DFT results

Crystal; Symmetry; Method; Electron density of states mass [m_e]; Effective density of conduction states at 300 K [per cm³]; Distance to the next conduction band [eV]; Hole mass [m_e]; Hole density of states mass [m_e]; Effective density of valence states at 300 K [per cm³]
Rb2Te2; Pbam; r²SCAN+rVV10; 2.7; 1.1e+20; 0.00; 0.67; 0.79; 1.8e+19